DFT results

We ran ωB97M-V//ωB97X-D3(BJ) on gaseous SiHClBr2 (name: dibromochlorosilane) and found that its change in cation energy upon geometry optimization from the neutral structure is -0.59 eV.
When gaseous CuCp(PF3) (name: (cyclopentadienyl)(trifluorophosphine)copper) is calculated with ωB97M-V//ωB97X-D3(BJ), the change in cation energy upon geometry optimization from the neutral structure is -0.25 eV.